Computed values

[hybrid DFT (HSE06)] Na₄KI₅(110) surface [I4/mmm, no. 139], 9.8 Å thick layer: ionisation energy = 6.49 eV
[HSEsol] AgLiSO₄(100) surface [I4̄, no. 82], 12.7 Å thick layer: ionisation energy = 8.00 eV